First-principles data

compound; symmetry; case; method; remark; result; expt.
Hf6Zn4CdSi; Cmmm; -; PET-MAD-S 1.6 (machine-learned potential); -; volume 18.0 Å³/atom; -
hexagonal yttrium disilicide; -; -; HSE06; -; calculated band gap 0.00 eV; YSi2 (phase not stated): band gap = 0 eV (metallic, no gap)
WMo3Se8; P-6m2; -3% biaxial strain in the (0001) plane; M06-SX; -; calculated smallest direct gap 2.446 eV; -
ordered TiBr2.5Cl0.5; #38; -; HSE06+D3(BJ); doubtful: a missing or small moment may come from starting with too little spin, or none; calculated smallest direct gap 1.571 eV; -
CaSnBr4; #12; -; LDA; -; energy of formation -1.70 eV/atom; -
cyclododecasulfur (sulfur); -; -; LDA; -; calculated smallest direct gap 2.210 eV; -
C3Se8; #2; P = 1 GPa; HISS+SOC; -; calculated smallest direct gap 2.362 eV; -
Sn3CuPd2; R-3c; -; SevenNet-l3i5 (machine-learned potential); -; energy of formation -0.35 eV/atom; -
lithium orthovanadate; #139; -; PBEsol; -; energy of formation -2.24 eV/atom; -
CaSc2Pt3; #123; uniaxially strained by -1.5% along [001]; r2SCAN; -; "lattice constant a 3.338 Å; lattice constant c 10.14 Å; density 10.51 g/cm³; mean distance to the nearest neighbour 2.833 Å; shortest distance from Pt to its first shell of neighbours 2.757 Å; longest distance from Pt to its first shell of neighbours 3.338 Å"; -
HfZr2VN4; Cm; +0.75% uniaxial strain along [100]; PBEsol; -; volume 11.0 Å³/atom; -
MgPd4Zn2Ga; #65; -; r2SCAN; -; volume 14.4 Å³/atom; -
Hf5Ti2N3; #166; -; r2SCAN; -; "density 11.22 g/cm³; mean distance to the nearest neighbour 2.405 Å; lattice constant a 3.164 Å; lattice constant c 52.76 Å; mean distance from the Ti site to its 12 nearest neighbours 3.090 Å"; -
Cu2ZnSiTe4; #42; -; PBEsol; -; "onset of strong absorption (10 per μm) 1.237 eV; reflectance at 589 nm 34.49 %; refractive index at 589 nm 3.626; extinction coefficient at 589 nm 0.861; refractive index at 193 nm 1.486; extinction coefficient at 193 nm 2.217"; -
Tl2SnBr6; #225; -; r2SCAN; -; "density 5.696 g/cm³; mean distance to the nearest neighbour 2.862 Å; lattice constant a 10.55 Å; mean distance from the Br site to its first shell of neighbours 2.614 Å"; -
η-Cu2In; -; -; r2SCAN; -; density of states within about 0.2 eV of the Fermi level 0.164 states/eV per atom; -